* PdCu2Sn4 intermetallic (R-3m, No. 166), (10-11) slab, 3.7 Å thick film: rMS-RPBEl WF 4.36 eV
* Cd2SnGeAs4 (I-42m), (100) surface, 5.9 Å film: PBEsol electron affinity 4.69 eV